Simulation summary

La<sub>2</sub>Sc<sub>2</sub>In<sub>2</sub>O in I4/mmm, Pb<sub>In</sub> center, substituted fraction x = 1/10; LDA; density of states within about 0.4 eV of the Fermi energy 0.704 states/eV per atom
Pd<sub>7</sub>SiAl<sub>8</sub> in Cmmm, middle dopant–dopant configuration; HSE06; density of states within about 0.4 eV of the Fermi energy 0.212 states/eV per atom
VPd<sub>11</sub> in Cmmm, (010) slab, 17.4 Å thick layer; PBEsol; E<sub>vac</sub> − E<sub>F</sub> 5.09 eV
YRhBi2 in P4/nmm, neutral Y vacancy, 32-atom cell; r²SCAN; density of states within about 0.4 eV of the Fermi energy 0.627 states/eV per atom